First-principles data

Formula  Space group  Case  Functional  Remark  Result
trigonal H2Si2C2O  P-3m1, #164  -  r²SCAN+rVV10  -  V/N 10 Å3/atom
Ti10Nb2Mo4N15  I4/mmm  slab: large  r2SCAN  -  Ead of H using r²SCAN -0.54 eV; Ead of N using r²SCAN -1.50 eV; hydrogen adsorption energy minus nitrogen adsorption energy with the r2SCAN meta-GGA functional 0.97 eV
rhombohedral Hf2GeSeS4  R3m, #160  -  r2SCAN  -  total magnetic moment per atom 0.0 μB per atom
NiRh3Pt2  P4/mmm  -  r2SCAN  the magnetic order is undecided  maximum on-site magnetic moment 0.99 μB; magnetic polarization J 0.25 T; magnitude of the spin polarisation of the Fermi-level density of states 14 %; FM stabilisation energy against the most favourable competing order 3 meV per magnetic atom